Computed values

LDA gives MgCu2SiS3Te in Cm, No. 8 a volume of 19.9 Å³/atom.